DFT results

We ran DFT-r2SCAN on a Zn atom (bonded to 4 O; 2.27 Å from the defect) at an O vacancy holding one H (charge +1; as H on metal; the missing O was bonded to 2 In and 2 Zn; nearest metals In at 2.0 Å, Zn at 2.2 Å, In at 2.2 Å, Zn at 2.3 Å and Ga at 3.4 Å) in amorphous InGaZnO4 with a low mass density of 5.24 g cm⁻³ (remark: not checked against measurements; a learned potential made the glass; without the cell's charged background, about 0.2 eV higher per unit of positive charge; with the core hole its sign may differ) and found that its initial-state Zn 1s binding-energy shift (relative to its element's mean in the defect-free film) is 0.89 eV and its initial-state Zn 1s binding-energy shift (relative to the same atom without the defect) is 0.74 eV.